Crystal  Symmetry  Method  Theoretical excess of the least direct gap over the band gap, by the optimally tuned hybrid [eV]
Mg1 O4 Zn3  Cmcm, orthorhombic  an optimally tuned hybrid (PBE-based, with a spin-orbit correction)  0.00
Ca3 Ge1 O1  R-3m, rhombohedral  an optimally tuned hybrid (PBE-based, with a spin-orbit correction)  0.00